{"compound": "CHf2Si(11-20) surface", "space_group": "P63/mmc", "system": "film thickness 6.5 Å", "method": "PBEsol", "surface energy [J/m²]": 2.4}
{"compound": "Co5Fe(10-10) surface", "space_group": "P-62m", "system": "film thickness 11.1 Å", "method": "LDA", "remark": "doubtful: it includes the strain energy of another functional's geometry", "surface energy [J/m²]": 3.5}
{"compound": "gamma-MnSe(10-10) surface", "system": "film thickness 14.3 Å", "method": "SCAN+rVV10", "remark": "not the ground state; doubtful: it includes the strain energy of another functional's geometry", "surface energy [J/m²]": 0.5}
{"compound": "Cu2Sr2Zn(100) surface", "space_group": "Immm", "system": "film thickness 8.5 Å", "method": "PBEsol", "surface energy [J/m²]": 0.8}
{"compound": "rock salt AsSc(001) surface", "system": "film thickness 16.2 Å", "method": "LDA", "remark": "doubtful: it includes the strain energy of another functional's geometry", "surface energy [J/m²]": 0.9}
{"compound": "Nb3Pd2", "space_group": "I4/mmm", "system": "(101) surface, 11.0 Å film", "method": "PBEsol", "surface energy [J/m²]": 2.6}
{"compound": "Co5Fe4(110) surface", "space_group": "I4/mmm", "system": "film thickness 11.9 Å", "method": "EAM (force field)", "surface energy [J/m²]": 1.8}
{"compound": "ordered Cd0.75Hg0.25Te(11-20) surface", "space_group": "P3m1", "system": "film thickness 4.6 Å", "method": "r2SCAN", "surface energy [J/m²]": 0.2}
{"compound": "Ba2Cu3O5(010) surface", "space_group": "Immm", "system": "film thickness 5.9 Å", "method": "PBEsol", "surface energy [J/m²]": 0.8}
{"compound": "U2O2Te", "space_group": "I4/mmm", "system": "(101) surface, 3.7 Å film", "method": "PBEsol+U", "remark": "doubtful: it includes the strain energy of another functional's geometry", "surface energy [J/m²]": 0.4}
{"compound": "AlNb2Ru3(110) surface", "space_group": "P4/mmm", "system": "film thickness 4.4 Å", "method": "MS0", "remark": "doubtful: it includes the strain energy of another functional's geometry", "surface energy [J/m²]": 2.3}
{"compound": "AlCo3(110) surface", "space_group": "Fm-3m", "system": "film thickness 5.9 Å", "method": "PBEsol", "surface energy [J/m²]": 2.4}
{"compound": "TiTa5W6", "space_group": "Immm", "system": "(001) surface, 20.3 Å film", "method": "r2SCAN+SOC", "surface energy [J/m²]": 3.1}
{"compound": "B2CNi2Y(100) surface", "space_group": "I4/mmm", "system": "film thickness 7.0 Å", "method": "MACE-MPA-0 (machine-learned potential)", "surface energy [J/m²]": 1.9}
{"compound": "MnN(110) surface", "space_group": "I4/m", "system": "film thickness 5.3 Å", "method": "MACE-MPA-0 (machine-learned potential)", "surface energy [J/m²]": 0.5}
{"compound": "In2IrMg4Pd(11-20) surface", "space_group": "P-6m2", "system": "film thickness 4.6 Å", "method": "PBEsol", "surface energy [J/m²]": 0.9}
{"compound": "Ba2AuO2Br", "space_group": "R-3m", "system": "(11-20) surface, 6.4 Å film", "method": "r2SCAN+D4", "surface energy [J/m²]": 0.6}
{"compound": "Pt5Ni4Cu", "space_group": "P4/mmm", "system": "(110) surface, 3.8 Å film", "method": "EAM (force field)", "surface energy [J/m²]": 2.6}
{"compound": "Al4CuNi4Pt(010) surface", "space_group": "Amm2", "system": "film thickness 3.8 Å", "method": "HSE06", "remark": "doubtful: it includes the strain energy of another functional's geometry", "surface energy [J/m²]": 1.9}
{"compound": "NiPtRhW(100) surface", "space_group": "I-4m2", "system": "film thickness 3.8 Å", "method": "rev-vdW-DF2", "remark": "doubtful: it includes the strain energy of another functional's geometry", "surface energy [J/m²]": 2.8}
{"compound": "MgAu2Bi", "space_group": "P4/mmm", "system": "(110) surface, 7.3 Å film", "method": "PET-OMat-S (machine-learned potential)", "surface energy [J/m²]": 0.5}
{"compound": "Na2CrO4", "space_group": "I-42m", "system": "(100) surface, 13.8 Å film", "method": "r2SCAN+rVV10", "surface energy [J/m²]": 0.4}
{"compound": "ordered In0.2Ga0.4Al0.4Sb(010) surface", "space_group": "Cm", "system": "film thickness 6.6 Å", "method": "r2SCAN+SOC", "remark": "doubtful: it includes the strain energy of another functional's geometry", "surface energy [J/m²]": 0.6}
{"compound": "KLi2LuSb2(11-20) surface", "space_group": "P-3m1", "system": "film thickness 11.5 Å", "method": "PBEsol", "surface energy [J/m²]": 0.5}